First-principles data

Ba-In compound Ba2In in P-62m; HSE12; stiffness matrix element C11: 0.78 GPa; stiffness matrix element C12: 38.81 GPa; stiffness matrix element C13: 11.15 GPa; stiffness matrix element C33: 30.59 GPa; stiffness matrix element C44: 13.82 GPa
Ca-Mg-Hg-Ga compound Ca2MgHg4Ga3 in P-4m2; PET-OMat-S (machine-learned potential); stiffness matrix element C11: 39.53 GPa; stiffness matrix element C12: 48.24 GPa; stiffness matrix element C13: 38.10 GPa; stiffness matrix element C33: 48.27 GPa; stiffness matrix element C44: 10.43 GPa
Hf-Mn-Rh-Ni compound HfMnRhNi in F-43m; r²SCAN (remark: doubtful: the cell is unstable against strain in DFT); stiffness matrix element C11: 161.7 GPa; stiffness matrix element C12: 169.2 GPa; stiffness matrix element C44: 77.03 GPa
ScAuS2 (scandium gold sulfide) in R-3m; PBEsol (remark: doubtful: the cell is unstable against strain in DFT); stiffness matrix element C11: 148.4 GPa; stiffness matrix element C12: 88.60 GPa; stiffness matrix element C13: 80.20 GPa; stiffness matrix element C33: 103.6 GPa; stiffness matrix element C44: -88.39 GPa
CaLi2GeSe4 in I-42m, cell parameters taken from Li2PbGeSe4; PET-OMat-S (machine-learned potential); stiffness matrix element C11: 58.70 GPa; stiffness matrix element C12: 13.73 GPa; stiffness matrix element C13: 28.51 GPa; stiffness matrix element C33: 20.85 GPa; stiffness matrix element C44: 17.24 GPa
Pb3HgS4 (lead mercury sulfide) in P-43m; PBEsol (remark: doubtful: the cell is unstable against strain in DFT); stiffness matrix element C11: 45.64 GPa; stiffness matrix element C12: 42.00 GPa; stiffness matrix element C44: -15.13 GPa
NaLaTi2O6 (sodium lanthanum titanium oxide) in R3; PBEsol (remark: doubtful: the cell is unstable against strain in DFT); stiffness matrix element C11: 276.6 GPa; stiffness matrix element C12: 148.7 GPa; stiffness matrix element C13: 82.10 GPa; stiffness matrix element C33: 240.5 GPa; stiffness matrix element C44: -43.95 GPa
YLaGeN2O2 in P3m1; PBEsol (remark: doubtful: the cell is unstable against strain in DFT); stiffness matrix element C11: 152.0 GPa; stiffness matrix element C12: 77.48 GPa; stiffness matrix element C13: 76.44 GPa; stiffness matrix element C33: 225.7 GPa; stiffness matrix element C44: -7.41 GPa
Mg-Ni-Ag compound Mg2NiAg in Fm-3m; EAM (force field); stiffness matrix element C11: 68.89 GPa; stiffness matrix element C12: 80.09 GPa; stiffness matrix element C44: 48.56 GPa
NbPbAs (niobium lead arsenide) in P4/nmm; SevenNet-l3i5 (machine-learned potential); stiffness matrix element C11: 133.3 GPa; stiffness matrix element C12: 134.7 GPa; stiffness matrix element C13: 78.55 GPa; stiffness matrix element C33: 210.7 GPa; stiffness matrix element C44: -15.17 GPa
Fe3CoPtNi in P4mm; PET-OMat-S (machine-learned potential); stiffness matrix element C11: 128.4 GPa; stiffness matrix element C12: 205.6 GPa; stiffness matrix element C13: 136.3 GPa; stiffness matrix element C33: 246.0 GPa; stiffness matrix element C44: 94.04 GPa
Pd-Au-Al compound PdAuAl2 in P-3m1; r²SCAN (remark: doubtful: the cell is unstable against strain in DFT); stiffness matrix element C11: 109.7 GPa; stiffness matrix element C12: 129.0 GPa; stiffness matrix element C13: 109.2 GPa; stiffness matrix element C44: 60.73 GPa
Ta-Pb compound Ta8Pb in I4/mmm; PBEsol (remark: doubtful: the cell is unstable against strain in DFT); stiffness matrix element C11: 191.7 GPa; stiffness matrix element C12: 198.8 GPa; stiffness matrix element C13: 161.0 GPa; stiffness matrix element C33: 260.6 GPa; stiffness matrix element C44: 87.49 GPa
BaLuTe2H in P4/mmm; HSE06 (remark: doubtful: the differences between the cells may be largely numerical noise or rounding); stiffness matrix element C11: 112.7 GPa; stiffness matrix element C12: 29.66 GPa; stiffness matrix element C13: 12.99 GPa
Ti2MoGe2 in P4/mbm; HSEsol (remark: doubtful); stiffness matrix element C11: 47.83 GPa; stiffness matrix element C12: 468.8 GPa
Ni in Pm-3n; r²SCAN (remark: doubtful: the cell is unstable against strain in DFT); stiffness matrix element C11: 371.6 GPa; stiffness matrix element C12: 114.7 GPa; stiffness matrix element C44: -8.06 GPa